reduced-density amorphous InGaZnO<sub>4</sub> (ρ = 5.53 g cm⁻³), Ga atom (bonded to 5 O at 1.85 to 2.26 Å), defect-free, quenched sample 8 / r²SCAN (remark: such values missed their lab check; a learned potential made the glass) / ⁷¹Ga C_Q: 25.4 MHz / asymmetry parameter of the nuclear quadrupole interaction: 0.19
a-SiO<sub>2</sub> (4.1 OH/nm²), reaction O-H* + MoO2Cl2 → O-MoO2Cl* + HCl at a full inhibitor layer of 2,2,6,6-tetramethyl-3,5-heptanedione (enol) (bound by Hthd + OH* → C11H19O2* + H2O; 1.4 per nm²), less one molecule per cell,, 1.45 nm² cell / HSE06-D3(BJ)//r2SCAN+rVV10 (remark: not checked against measurements; one patch of a glass that a learned potential made; the slab has a lower form) / TS energy relative to separated reactants: -0.39 eV / activation barrier relative to the adsorbed state: 0.61 eV / final-state energy with products adsorbed, relative to reactants at infinite separation: -0.85 eV / net reaction energy with reactants and products at infinite separation: -0.39 eV
a-HfO<sub>2</sub> (6.7 OH/nm²), reaction [C6H6N]* + Hf(MeCp)2Me2 → Me* + [C6H6N]Hf(MeCp)2Me (Hf(MeCp)2Me2 = dimethylbis(methylcyclopentadienyl)hafnium) at a full inhibitor layer of aniline (bound by aniline + OH* → C6H6N* + H2O; 4.2 per nm²), 1.19 nm² cell, gas at 10 Pa / transition-state theory on ωB97M-V//r2SCAN+rVV10 (remark: not checked against measurements; a higher saddle may lie on the way; crowded by its periodic images; from a constrained structure, not a true saddle; one patch of a glass that a learned potential made; with estimated vibrations) / log10(r<sub>net</sub> / s⁻¹) per site at 150 °C, competing reactions neglected: -18.8 / log10(r<sub>net</sub> / s⁻¹) per site at 250 °C, competing reactions neglected: -15.8 / log10(r<sub>net</sub> / s⁻¹) per site at 350 °C, competing reactions neglected: -13.8
a-Al<sub>2</sub>O<sub>3</sub> (7.2 OH/nm²), C atom (bonded to H and 2 O) of intact adsorbed HCOOH, coverage 0.90 per nm² / r2SCAN ΔSCF on r2SCAN+rVV10 geometries (remark: one small patch, and a learned potential made the glass; the surface is metastable, as it has a lower form; at best metastable, as a reacted form is lower; less sure, as electrons probably drifted into a level that the hole pulls down) / C 1s BE (vs. E<sub>vac</sub> of the adsorbate-free surface, one-point calibration to experiment): 295.11 eV
(2×2)-O/Ru(0001) (0.25 ML, hcp hollow), surface Ru atom (bonded to O and 9 Ru, and to In of the adsorbate; 1.2 Å below the adsorbate-free surface's top heavy atom; one of 3 alike) beside intact adsorbed InMe3, coverage 0.99 per nm² / r2SCAN on r2SCAN+rVV10 geometries (remark: at best metastable, as a reacted form is lower) / initial-state Bader charge of Ru (no core hole): 0.20 e / Q<sub>Bader</sub> of Ru (final state, incl. core-hole charge): -0.12 e
polar orthorhombic (Pca21) ZrO2 with Sr on 3.12% of the cation sites and Mo on 3.12% of the cation sites, stress-free, one quasi-random Zr30SrMoO64 cell, single domain, axis 1 the long one and 3 along the polarization as counted from fluorite / HSE06 (remark: not checked against measurements) / piezoelectric tensor element e33: -1.75 C m⁻² / piezoelectric tensor element e31: -2.87 C m⁻² / piezoelectric tensor element e32: -1.98 C m⁻² / piezoelectric tensor element e15: -0.49 C m⁻² / piezoelectric tensor element e24: 0.56 C m⁻²
bare Mo(110), surface Mo atom (bonded to 10 Mo, and to 2 F of the adsorbate; 0.1 Å above the adsorbate-free surface's top heavy atom) beside reacted hexafluorobutadiene (split into C4F4 (on Mo) and 2 × F (on Mo)), coverage 0.89 per nm² / RPBE ΔSCF on r2SCAN+rVV10 geometries (remark: its lab check passed, but had no case like this; other products may be lower) / Mo 3d5/2 BE (vs. E<sub>F</sub>, one-point calibration to experiment): 228.04 eV / ΔBE(Mo 3d5/2) vs. the substrate peak: 0.14 eV
O2 adsorbed on amorphous Si3N4 with 4.3 NH2 and 4.3 NH per nm², coverage 0.86 per nm², intact / r2SCAN+rVV10 (remark: one small patch, and a learned potential made the glass; the surface is metastable, as it has a lower form; at best metastable, as a reacted form is lower in r2SCAN+rVV10) / deformation energy of the surface: 0.00 eV / distortion energy of the adsorbate, E<sub>dist</sub>,ads: 0.00 eV / E<sub>int</sub> between the deformed adsorbate and surface: -0.18 eV / nonlocal dispersion component of E<sub>ads</sub>: -0.12 eV / ΔZPE of adsorption: 0.02 eV / highest adsorbate harmonic frequency: 1601 cm⁻¹
Si(111) with a monolayer of hydrogen (one H bound to each top Si), reaction Si-H* + AlMe2(OiPr) → Si-AlMe(OiPr)* + CH4 (ligand exchange on a hydrogen-ended surface), 1.15 nm² cell / transition-state theory on r2SCAN+rVV10 (remark: not checked against measurements) / log10 surface reaction rate constant (s⁻¹, from the adsorbed state, 100 °C): -3.0 / log10 surface reaction rate constant (s⁻¹, from the adsorbed state, 200 °C): 0.0 / log10 surface reaction rate constant (s⁻¹, from the adsorbed state, 300 °C): 2.0 / log10 surface reaction rate constant (s⁻¹, from the adsorbed state, 400 °C): 3.4
bare (110) face of tungsten, reaction [C8H20NSi]* + Hf(NMe2)4 → NMe2* + [C8H20NSi]Hf(NMe2)3* (Hf(NMe2)4 = tetrakis(dimethylamido)hafnium) at a full inhibitor layer of butyl(dimethylamino)dimethylsilane (bound by SiMe2(nBu)(NMe2) → SiC8H20N* + ½ H2; 2.0 per nm²), 1.48 nm² cell / r2SCAN+rVV10 (remark: not checked against measurements; from a constrained structure, not a true saddle) / TS energy relative to separated reactants: 1.97 eV / activation barrier relative to the adsorbed state: 2.89 eV